Calculated properties

ZnCd2Te3 (P3m1) by TPSSh → calculated direct band gap 1.455 eV
LiAgGa2S4 (I-4) by r2SCAN+SOC → calculated direct band gap 2.554 eV